Calculated properties

With r²SCAN+rVV10, we obtain for a shorted capacitor of polar (Pca21) Hf0.5Zr0.5O2 (001) between Mo(110) electrodes (8 cation planes thick, ordered alloy, bcc Mo strained to fit the film, abrupt single-domain model, polarization counted from cubic fluorite, with Nb in place of all the outermost cations and 1/2 O added for each outermost cation at its top interface, polarized toward the top interface, at the interface that the polarization points away from) (remark: not checked against measurements) an interfacial Hf–Mo contact density (Hf in the film, Mo in the electrode) of 12.6 per nm², a d_min(Hf_film–Mo_electrode) of 2.94 angstrom and a mean contact distance d(Hf_film–Mo_electrode) of 3.41 angstrom.

With r²SCAN+rVV10, we obtain for an MFM capacitor at V = 0 (film: Pca21 Hf₀.₅Zr₀.₅O₂ (111), both electrodes: MoN (0001) with Mo termination) (6 cation planes thick, ordered alloy, NiAs-type MoN strained to fit the film, abrupt single-domain model, polarization counted from cubic fluorite, at the interface that the polarization points away from) (remark: not checked against measurements; the electrode is strained by up to 5.4%) an interfacial Hf–Mo contact density (Hf in the film, Mo in the electrode) of 15.5 per nm², a d_min(Hf_film–Mo_electrode) of 2.99 angstrom and a mean contact distance d(Hf_film–Mo_electrode) of 3.39 angstrom.